Compound, Case, Method, Remark, Result
C substituting for Si at the Σ5 (210)[001] symmetric tilt grain boundary in fluorite NiSi₂, "most compressed Si substitutional site, solute coverage 1/1.30 nm⁻²", r2SCAN, not checked against measurements, segregation energy relative to a substitutional site in bulk NiSi₂ (negative = favorable segregation) 0.19 eV
extra indium atom in organosilicate glass (SiCOH) with one methyl group per three Si, "energetically preferred site of each cell, arithmetic mean over cells", PBEsol on r²SCAN geometries, not checked against measurements; the glass is a bond-switching model, (+/0) defect level above the top of the valence band 4.28 eV